| formula | symmetry | theory | cell volume per atom [Å³ per atom] |
|---|---|---|---|
| BaAs2Cl8 | C2/m | r2SCAN+D3(BJ) | 27.4 |